Simulation summary

- TiGaO3 (R3c, #161): r²SCAN density of states within about 0.4 eV of the Fermi level 0.551 states/eV per atom, spin polarisation near the Fermi level 99.56 %, largest spin moment on one atom 0.894 μB, energy of mixing from Ga2O3 and Ti2O3 in the R-3c structure 111.5 meV/atom
- Mn3GeC (R-3m): N12 density of states within about 0.4 eV of the Fermi level 1.288 states/eV per atom, spin polarisation near the Fermi level -17.58 %, largest spin moment on one atom 2.694 μB
- ordered ZrS0.5Se1.25Te0.25 (P3m1, #156): rVV10 density of states within about 0.4 eV of the Fermi level 0.214 states/eV per atom
- WAlGe (I4mm, #107): LDA (VWN) density of states within about 0.4 eV of the Fermi level 0.470 states/eV per atom